Simulation summary

compound	space group	system	method	remark	result
sinoite (Si2N2O)	-	Si-site Sb, net spin 0 μB at charge +1 and 1 μB at charge 0	r²SCAN	this method missed its lab check	charge-state transition level (+/0) referenced to the VBM 2.39 eV; charge-state transition level (+/0) under the CBM 3.24 eV
zinc-blende GaAs	-	Ga-site Mg next to Ga on the As site, in its lowest form at each charge	HSE06	-	charge-state transition level (3+/0) referenced to the VBM 0.03 eV; pressure dependence of the (+3/0) level above EV, d(ET − EV)/dP -21 meV/GPa; pressure dependence of the (+3/0) level depth below EC, d(EC − ET)/dP 138 meV/GPa
rhombohedral LaAlO3	R-3c	Re on Al's site	DD-RSH-CAM	spin-orbit coupling matters here, and is left out; less sure for a partly filled d or f shell; r2SCAN misplaces the host's 4f levels; the host's gap may be too wide	charge-state transition level (4+/3+) referenced to the VBM 1.80 eV; charge-state transition level (4+/3+) under the CBM 4.62 eV; charge-state transition level (3+/2+) referenced to the VBM 2.27 eV; charge-state transition level (3+/2+) under the CBM 4.15 eV; charge-state transition level (2+/+) referenced to the VBM 2.76 eV; charge-state transition level (2+/+) under the CBM 3.66 eV
monoclinic HfO2	P2_1/c	Hf-site Sc next to Hf-site Nb, in its lowest form at each charge	HSEsol	not checked against measurements	charge-state transition level (0/−) referenced to the VBM 4.10 eV; pressure dependence of the (0/-1) level above EV, d(ET − EV)/dP 27 meV/GPa; pressure dependence of the (0/-1) level depth below EC, d(EC − ET)/dP -16 meV/GPa
sphalerite (ZnS)	-	Zn-site Ba	HSE06	a charge may not be stable; the host's gap may be too narrow	charge-state transition level (2+/+) referenced to the VBM 0.20 eV; charge-state transition level (2+/+) under the CBM 3.18 eV; charge-state transition level (+/0) referenced to the VBM 0.22 eV; charge-state transition level (+/0) under the CBM 3.16 eV
trigonal YOF	-	interstitial Au atom	G₀W₀@r2SCAN + r2SCAN relaxation energies	a lower state may be missing; spin-orbit coupling matters here, and is left out; less sure for a partly filled d or f shell; an unsure finite-size correction; the host's gap may be too narrow; not converged with the cell's size; not checked against measurements	charge-state transition level (3+/+) referenced to the VBM 1.44 eV
3R-MoS2	R3m	interstitial Li	r2SCAN+rVV10 with HSE06 band edges + a hydrogenic model with r2SCAN's band mass	a lower state may be missing	charge-state transition level (+/0) referenced to the VBM 1.35 eV; charge-state transition level (+/0) under the CBM 0.08 eV
luzonite Ga3AlAs4	P-43m	Al-site C, an ordered alloy	HSE06	a charge may not be stable; this method missed its lab check	charge-state transition level (+/0) referenced to the VBM 1.31 eV; charge-state transition level (+/0) under the CBM 0.36 eV; charge-state transition level (0/−) referenced to the VBM 1.33 eV; charge-state transition level (0/−) under the CBM 0.34 eV
wurtzite AlN	-	N-site Sb, net spin 3 μB at charge +3 and 2 μB at charge +2	HISS	the spin is unsure; this method missed its lab check	charge-state transition level (3+/2+) referenced to the VBM 1.21 eV; charge-state transition level (3+/2+) under the CBM 5.41 eV
4H-SiC	-	missing Si atom next to Si-site P, on the hexagonal site of Si and the quasi-cubic site of Si, net spin 2 μB at charge +1 and 3 μB at charge 0, in a metastable form at charge +1	r²SCAN	the same atoms are lower as another defect; may be a broken-symmetry spin state; the spin is unsure; this method missed its lab check	charge-state transition level (+/0) referenced to the VBM 0.40 eV; charge-state transition level (+/0) under the CBM 2.21 eV
HfZrO4	P2_1	Zr-site Re, an ordered alloy	G₀W₀@r2SCAN + r2SCAN relaxation energies	spin-orbit coupling matters here, and is left out; less sure for a partly filled d or f shell; the host's gap may be too narrow; not converged with the cell's size; not checked against measurements	charge-state transition level (3+/2+) referenced to the VBM 1.56 eV
Al4Sb3As	P-43m	Al-site Ag, an ordered alloy	DD-RSH-CAM	spin-orbit coupling matters here, and is left out; less sure for a partly filled d or f shell	charge-state transition level (0/−) referenced to the VBM 0.44 eV; charge-state transition level (0/−) under the CBM 1.03 eV; charge-state transition level (−/2−) referenced to the VBM 0.95 eV; charge-state transition level (−/2−) under the CBM 0.53 eV
beta-Si3N4	P63/m	Nb on Si's site	HSE06	less sure for a partly filled d or f shell; a charge may not be stable; the carriers may be the host's own; the host's gap may be too narrow; this method missed its lab check	charge-state transition level (3−/4−) referenced to the VBM 5.38 eV; charge-state transition level (3−/4−) under the CBM 0.39 eV
rutile GeO2	P42/mnm	Cd on Ge's site, in its lowest form at each charge	r²SCAN	not checked against measurements	charge-state transition level (−/2−) referenced to the VBM 0.92 eV; pressure dependence of the (-1/-2) level above EV, d(ET − EV)/dP 15 meV/GPa; pressure dependence of the (-1/-2) level depth below EC, d(EC − ET)/dP 36 meV/GPa
diamond-cubic Ge	-	interstitial vanadium atom, in its lowest form at each charge	HSE06	a doubtful electronic state	charge-state transition level (2+/+) referenced to the VBM 0.33 eV; pressure dependence of the (+2/+1) level above EV, d(ET − EV)/dP -13 meV/GPa; pressure dependence of the (+2/+1) level depth below EC, d(EC − ET)/dP 63 meV/GPa
wurtzite BeO	P6_3mc	missing O atom, net spin 1 μB at charge -3 and 0 μB at charge -4, in a metastable form at charge -3	HISS	one charge is never the lowest (negative U); the same atoms are lower as another defect; an unsure charge correction; this method missed its lab check	charge-state transition level (3−/4−) referenced to the VBM 9.48 eV; charge-state transition level (3−/4−) under the CBM 1.36 eV